Simulation summary

Compound	Space group	Case	Functional	Remark	Result
the aqueous conversion of [Ru(NH3)3(H2O)4]⁴⁺ (capped trigonal prismatic, singlet) to [Ru(NH3)3(H2O)3]⁴⁺ (octahedral, triplet)	-	balanced by liquid water	ωB97M-V/SMD//B3LYP-D4 with no outer waters	not checked against measurements	standard Gibbs energy difference (products − reactants) at 25 °C -20.1 kJ/mol
TaSi2	P6222	V migration by the interstitial mechanism	r²SCAN	not checked against measurements	3D migration barrier 1.48 eV; dissolution energy of V at the rate-limiting saddle point (reference: bulk vanadium) 5.16 eV
unsupported (-111) nanosheet comprising 6 cationic layers of m-HfO₂ (P21/c)	-	no surface passivation, Gd incorporated on Hf sites of the second cation layer from the top, 2 per 44 Å² cell along with 1 oxygen vacancy	one-shot HSE06 on r2SCAN+rVV10 orbitals and geometries	the same calculation in r2SCAN+rVV10 missed its lab check; includes a move of the O vacancy to the surface	segregation energy referenced to dopants in the middle of the film (negative when segregation is favored) -0.479 eV per Gd
O-precovered Ru(0001) (0.25 ML, hcp sites, 2×2)	-	O atom (in C12H9Co2O6; bonded to C; O-C 1.18 Å) of reacted dicobalt hexacarbonyl tert-butylacetylene (split into C12H9Co2O6 (on O and Ru) and H (on Ru)), areal coverage of 0.57 per square nanometer	RPBE ΔSCF on r2SCAN+rVV10 geometries	its lab check passed, but had no case like this; other products may be lower	BE(O 1s) relative to the Fermi edge with single-line experimental calibration 531.05 eV
β-Si₃N₄(0001) with surface group densities of 6.0 nm⁻² for NH₂ and 6.0 nm⁻² for NH	-	etch step (*N)2(*NH)Si(SH) + HCl(g) → (*N)2(*NH)SiCl + H2S(g) (HCl replacing SH), 1.50 nm² slab model	HSE06-D3(BJ)//r2SCAN+rVV10 with a ωB97M-V cluster correction	not checked against measurements	net energy change from isolated reactants to isolated products -0.35 eV; reaction energy from separated reactants to adsorbed products -0.65 eV; energy required to desorb the volatile reaction product 0.30 eV
monoclinic zirconia	-	strontium-nitrogen pair (Sr_Zr–N_O), charge +3, on the O site with 3 Zr at 2.05 to 2.16 Å, atom: O with 1 N at 1.27 Å, 2 Zr at 2.27 to 2.60 Å and 1 Sr at 2.41 Å, 1.3 Å from the defect	r²SCAN	-	ground-state partial charge on oxygen from Bader analysis -0.73 e; O Bader charge variation ΔQ with respect to the perfect lattice 0.57 e
a 2-atom Sb cluster on Mo(110), with half a layer of O in threefold hollows (2×1)	-	lowest form found, including any reaction with the surface	r2SCAN+rVV10	this method missed its lab check; it reacts with the surface, and a lower structure may well be missing	E_b = [n E_adatom/slab − E_cluster/slab − (n − 1) E_slab]/n 0.28 eV; mean adsorption energy per atom relative to free atoms (positive = exothermic) 3.58 eV
theta-alumina	-	vacancy-magnesium pair (v_Al–Mg_Al), charge -1, spin 3/2, on the Al site with 4 O at a mean 1.77 Å and the Al site with 6 O at a mean 1.93 Å, about Cs symmetry, nucleus: O with 2 Al at 1.90 Å, with the most spin	r2SCAN on HSE06 geometries	the ground state is unsure	nuclear quadrupole coupling constant of ¹⁷O -14.9 MHz; spin-up minus spin-down electron count in the atom's Voronoi cell 0.868 electrons
Si-site Al complexed with H in the vicinity of the Si(001)–SiO₂ interface	-	z = 3.6 Å into Si, with z = 0 at interface 1	r²SCAN	one site in one model; not checked against measurements	E_bind (E_F at Si VBM, relative to interstitial H at 7.1 Å depth in Si, positive = bound) 1.18 eV; energy required to move the bound H to an interstitial site 7.1 Å into the Si when the Fermi level lies at mid-gap of Si 1.18 eV; binding energy E_B in the n-type limit (E_F at the Si CBM, reference: H interstitial 7.1 Å into the Si, positive means bound) 0.81 eV
amorphous In-Ga-O with In:Ga = 3:1	-	In atom (bonded to 6 O at 2.04 to 2.33 Å), non-defective cell, melt-quench realization 6	r2SCAN with semicore states	such values missed their lab check, which had only other elements; a learned potential made the glass; the sign means little, as η is near 1	C_Q (e²qQ/h) of ¹¹⁵In 256 MHz
cobalt	Fm-3m, no. 225	Ti_Co + C_i defect complex, 108-site cell, d_pair = 3.05 Å, 3 host neighbors in common, CN(C–Co) = 6	RPBE on rescaled r2SCAN geometries	not checked against measurements	E_b (positive if bound) 0.127 eV
melt-quenched amorphous InGaZnO₄ (quench rate 3 K/ps)	-	O atom (neighbours Ga at 1.90 Å (which has 4 O), Ga at 2.02 Å (5 O), In at 2.03 Å (4 O), Zn at 2.36 Å (5 O)), defect-free, melt-quenched sample 5, broadened by 1 eV, energy scale aligned to the experimental peak of ZnO	r2SCAN with a full core hole	not checked against measurements; a learned potential made the glass	O K-edge absorption cross section at the 1st of 2 peaks 1.11 Mb; peak absorption cross section at the oxygen K edge (2nd peak out of 2) 0.55 Mb
rearranged OH-bearing amorphous SiO₂ surface at an adsorbed HCl coverage of 0.7 nm⁻²	-	A = 1.45 nm² per surface cell	r2SCAN+rVV10	a rebuilt layer, which a real surface needn't reach; from a provisional projection; one patch of a glass that a learned potential made	pre-modification mean ICOHP of the back bonds to O that survive, at surface Si that becomes bonded to 1 added Cl -8.39 eV; post-modification mean ICOHP of surviving back bonds to O at surface Si bonded to 1 added Cl -8.53 eV
reaction Cu(Me-amd)* + H* → Cu* + HMe-amd* on Al-terminated θ-CuAl2(001) precovered with 16.4 H per nm²	-	1.46 nm² cell, HMe-amd: N,N'-dimethylacetamidine, Me-amd: N,N'-dimethylacetamidinate	optB88-vdW//rev-vdW-DF2	the same calculation in rev-vdW-DF2 missed its lab check on clean surfaces' barriers; the surface itself rearranges; the layer rearranges into a higher form than its reference, and a lower one may exist; an adsorbed state may be short-lived; it may split as it lands; the barrier may be too high, as the path starts above the reactants' lowest state; the search may have missed a lower arrangement of the layer; may include a further rebuilding of the surface; a lower path, on which other bonds change too, may exist; the barrier may be too low, as DFT didn't follow the whole path; DFT didn't follow the whole path	barrier height from the separately adsorbed reactants 2.64 eV
h-boron nitride	-	substitutional beryllium impurity at the boron site, at the measured lattice, charge 0, spin 1/2, about C2v symmetry, nucleus: N with 3 B at 1.44 to 1.45 Å, 2.45 Å from the atom with the most spin, mean of 2 alike	r2SCAN on HSE06 geometries	in a test radical the isotropic part was over 25% off the all-electron value	isotropic part of the nitrogen-14 hyperfine tensor 2.49 MHz; axial part b of the ¹⁴N hyperfine interaction (A∥ = a_iso + 2b) 2.27 MHz
hydroxylated bixbyite In₂O₃(111) surface with a bridging OH density of 3.4 nm⁻²	-	reaction OH* + NH3 → NH2* + H2O (surface group's replacement), lateral cell area of 1.78 nm²	RPBE//r2SCAN+rVV10	not checked against measurements	adsorption energy before reaction (negative if bound) -0.51 eV; E(separated products) − E(separated reactants) 0.31 eV; reaction energy from separated reactants to adsorbed products, before desorption -0.09 eV; energy cost of desorbing the gaseous product from the surface 0.40 eV